Calculated properties

Q: What does DFT (r2SCAN) give for Ta-site Hf (Hf$_{Ta}$) in A15 AuTa$_{3}$ (space group Pm$\bar{3}$n) (site fraction 1/24)?
A: The lattice constant a is 5.220 Å, the mean distance from the doped site to its 14 nearest neighbours is 3.056 Å and the change in volume per atom is 0.524 %.

Task: estimate the DFT (r2SCAN) result for ordered Cs$_{0.5}$K$_{0.5}$O (space group C2/c).
Answer: lattice constant a 7.212 Å, lattice constant b 7.386 Å and lattice constant c 6.939 Å

Q: What does DFT (r2SCAN) give for Co$_{2}$Cu$_{2}$MoNb$_{3}$ (space group P4mm)?
A: The lattice constant a is 4.409 Å, the lattice constant c is 5.869 Å, the density is 9.018 g/cm³, the mean distance to the nearest neighbour is 2.561 Å and the mean distance from Co to its 14 nearest neighbours is 2.770 Å.

Q: What does DFT (r2SCAN) give for La$_{4}$PbPt$_{3}$ (space group Pmm2)?
A: The lattice constant a is 4.173 Å, the lattice constant b is 4.607 Å, the lattice constant c is 11.39 Å, the density is 10.22 g/cm³, the mean distance to the nearest neighbour is 3.013 Å and the mean distance from Pt to its 9 nearest neighbours is 3.149 Å.

Task: estimate the DFT (r2SCAN) result for S-site Sn (Sn$_{S}$) in CCuNS (space group P6$_{3}$mc) (site fraction 1/8).
Answer: lattice constant a 3.827 Å, lattice constant c 11.04 Å, mean distance from the doped site to its nearest neighbour 2.180 Å and change in volume per atom 3.222 %

Task: estimate the DFT (r2SCAN) result for CuIn$_{3}$Pd$_{2}$ (space group P4/mmm).
Answer: lattice constant a 3.303 Å, lattice constant c 9.468 Å, density 9.983 g/cm³, mean distance to the nearest neighbour 2.812 Å and mean distance from Cu to its 14 nearest neighbours 2.988 Å

Task: estimate the DFT (r2SCAN) result for Cr-site Ti (Ti$_{Cr}$) in Cr$_{4}$MgMnSe$_{8}$ (space group I$\bar{4}$m2) (site fraction 1/8).
Answer: lattice constant a 7.582 Å, lattice constant c 10.70 Å, mean distance from the doped site to its 6 nearest neighbours 2.609 Å and change in volume per atom 0.789 %

Q: What does DFT (r2SCAN) give for Cd$_{2}$IrSr$_{2}$ (space group C2/m) (remark: doubtful: the k-mesh, or the interpolation on it, may be too coarse)?
A: The lattice constant a is 11.56 Å, the lattice constant b is 4.402 Å and the lattice constant c is 12.06 Å.

Q: What does DFT (PBEsol) give for a (101) film of FePt4Pd (about 11 Å thick)?
A: The lattice constant a is 2.723 Å, the lattice constant b is 11.96 Å, the mean distance to the nearest neighbour is 2.617 Å and the height between the outermost atoms is 9.477 Å.

Task: estimate the DFT (r2SCAN) result for Sn substituting for Ag in AgAlS2 (space group P3m1) (1 in 9).
Answer: lattice constant a 3.527 Å, lattice constant c 6.991 Å, mean distance from the doped site to its 4 nearest neighbours 2.913 Å and change in volume per atom 2.612 %

Q: What does DFT (r2SCAN) give for As-site Sb (Sb$_{As}$) (site 4 of 4) in ordered AlP$_{0.5}$As$_{0.5}$ (space group P1) (site fraction 1/8)?
A: The lattice constant a is 3.955 Å, the lattice constant b is 6.851 Å, the lattice constant c is 13.59 Å, the mean distance from the doped site to its 4 nearest neighbours is 2.576 Å and the change in volume per atom is 1.700 %.

Q: What does DFT (r2SCAN) give for Al-site Li (Li$_{Al}$) in MoSi2-type AlAu$_{2}$ (site fraction 1/9)?
A: The lattice constant a is 3.287 Å, the lattice constant c is 9.052 Å, the mean distance from the doped site to its 14 nearest neighbours is 2.917 Å and the change in volume per atom is -0.482 %.

Task: estimate the DFT (r2SCAN) result for Nb-site W (W$_{Nb}$) (8-fold site) in Nb$_{6}$Ru$_{7}$Ta (space group P$\bar{1}$) (site fraction 1/12).
Answer: lattice constant a 4.375 Å, lattice constant b 5.454 Å, lattice constant c 9.536 Å, mean distance from the doped site to its 8 nearest neighbours 2.650 Å and change in volume per atom -0.379 %

Q: What does DFT (r2SCAN) give for Te-site Se (Se$_{Te}$) (3-fold site) in Rh$_{5}$Te$_{8}$ (space group P$\bar{3}$m1) (site fraction 1/16)?
A: The lattice constant a is 7.920 Å, the lattice constant c is 5.603 Å, the mean distance from the doped site to its 3 nearest neighbours is 2.551 Å and the change in volume per atom is -0.549 %.

Q: What does r2SCAN+rVV10 give for Se-site Te (Te$_{Se}$) in PdSe$_{2}$ (space group P2$_{1}$/c) (Te doping level: 12.5%)?
A: The lattice constant a is 4.227 Å, the lattice constant b is 5.780 Å, the lattice constant c is 5.942 Å, the mean distance from the doped site to its 3 nearest neighbours is 2.574 Å and the change in volume per atom is 2.929 %.

Q: What does DFT (r2SCAN) give for Se-site Br (Br$_{Se}$) (site 2 of 2) in ordered ZnS$_{0.25}$Se$_{0.75}$ (space group I$\bar{4}$2m) (site fraction 1/12)?
A: The lattice constant a is 5.647 Å, the lattice constant c is 11.24 Å, the mean distance from the doped site to its 4 nearest neighbours is 2.677 Å and the change in volume per atom is 2.301 %.

Task: estimate the hybrid DFT (HSE06) result for CaS$_{8}$SrY$_{4}$ (space group R3m).
Answer: lattice constant a 8.122 Å and lattice constant c 20.27 Å

Q: What does DFT (r2SCAN) give for Fe-site Hf (Hf$_{Fe}$) in α-BiFeO$_{3}$ (site fraction 1/6)?
A: The lattice constant a is 5.646 Å, the lattice constant c is 13.96 Å, the mean distance from the doped site to its 6 nearest neighbours is 2.081 Å and the change in volume per atom is 3.207 %.

Q: What does DFT (r2SCAN) give for Ta-site Al (Al$_{Ta}$) in AlB2-type B$_{2}$Ta (space group P6/mmm) (Al doping level: 12.5%)?
A: The lattice constant a is 3.066 Å, the lattice constant c is 3.330 Å, the mean distance from the doped site to its 12 nearest neighbours is 2.405 Å and the change in volume per atom is -0.858 %.

Q: What does DFT (r2SCAN) give for P substituting for N (next to 1 Ga and 3 In) in InGaNAs (space group Cm) (1 in 8)?
A: The lattice constant a is 14.01 Å, the lattice constant b is 3.778 Å, the lattice constant c is 6.605 Å, the mean distance from the doped site to its 4 nearest neighbours is 2.464 Å and the change in volume per atom is 3.361 %.

Q: What does DFT (r2SCAN) give for Sn-site Pb (Pb$_{Sn}$) in stannite-type CdCu$_{2}$S$_{4}$Sn (site fraction 1/4)?
A: The lattice constant a is 5.603 Å, the lattice constant c is 10.93 Å, the mean distance from the doped site to its 4 nearest neighbours is 2.577 Å and the change in volume per atom is 1.115 %.

Q: What does DFT (r2SCAN) give for Ag$_{2}$AlBiS$_{4}$ (space group Pmn2$_{1}$)?
A: The lattice constant a is 8.930 Å, the lattice constant b is 6.715 Å and the lattice constant c is 6.368 Å.

Q: What does DFT (r2SCAN) give for Ta-site Ag (Ag$_{Ta}$) in trirutile-type NiO$_{6}$Ta$_{2}$ (Ag doping level: 12.5%)?
A: The lattice constant a is 4.714 Å, the lattice constant c is 9.073 Å, the mean distance from the doped site to its 6 nearest neighbours is 2.080 Å and the change in volume per atom is -0.708 %.

Task: estimate the DFT (r2SCAN) result for Ag$_{5}$Pd$_{2}$ (space group P$\bar{1}$).
Answer: lattice constant a 4.922 Å, lattice constant b 6.811 Å and lattice constant c 7.415 Å

Q: What does DFT (r2SCAN) give for Zn substituting for Ga (3-fold site) in Ba2Sr3InGa5 (space group P-6m2) (1 in 20)?
A: The lattice constant a is 5.927 Å, the lattice constant c is 10.69 Å, the mean distance from the doped site to its 3 nearest neighbours is 2.582 Å and the change in volume per atom is 0.282 %.

Q: What does DFT (r2SCAN) give for Ta substituting for Zr (site 1 of 2) in Zr2WTi2C5 (space group R3m) (1 in 8)?
A: The lattice constant a is 3.164 Å, the lattice constant c is 38.72 Å, the mean distance from the doped site to its 6 nearest neighbours is 2.240 Å and the change in volume per atom is -0.910 %.

Q: What does DFT (r2SCAN) give for Pb7STe6 (space group P-1)?
A: The lattice constant a is 4.566 Å, the lattice constant b is 7.903 Å and the lattice constant c is 13.68 Å.

Q: What does r2SCAN+D3(BJ) give for Nb-site Pt (Pt$_{Nb}$) in 1T-NbS$_{2}$ (space group P$\bar{3}$m1) (site fraction 1/9)?
A: The lattice constant a is 3.401 Å, the lattice constant c is 5.796 Å, the mean distance from the doped site to its 6 nearest neighbours is 2.391 Å and the change in volume per atom is 0.293 %.

Q: What does DFT (r2SCAN) give for Co$_{3}$Fe$_{2}$Ga (space group P2/m)?
A: The lattice constant a is 4.004 Å, the lattice constant b is 2.855 Å, the lattice constant c is 6.338 Å, the density is 8.652 g/cm³, the mean distance to the nearest neighbour is 2.434 Å and the mean distance from Ga to its 8 nearest neighbours is 2.485 Å.

Task: estimate the DFT (r2SCAN) result for Cd$_{6}$S$_{5}$Se (space group C222).
Answer: lattice constant a 5.923 Å, lattice constant b 17.74 Å and lattice constant c 5.922 Å

Task: estimate the DFT (r2SCAN) result for Cd-site In (In$_{Cd}$) (site 3 of 3) in ordered Mg$_{0.25}$Cd$_{0.75}$Te (space group Pm) (site fraction 1/12).
Answer: lattice constant a 7.593 Å, lattice constant b 4.637 Å, lattice constant c 8.027 Å, mean distance from the doped site to its 4 nearest neighbours 2.965 Å and change in volume per atom 1.216 %

In experiments on Si2Ta (P6422), a = 4.773, c = 6.552 Å (CrSi2 type) and the density is 9.14 g/cm³ (given as specific gravity).
Task: estimate the DFT (r2SCAN) result for C40 Si$_{2}$Ta.
Answer: lattice constant a 4.779 Å, lattice constant c 6.555 Å, density 9.110 g/cm³, mean distance to the nearest neighbour 2.566 Å and mean distance from Si to its 14 nearest neighbours 2.844 Å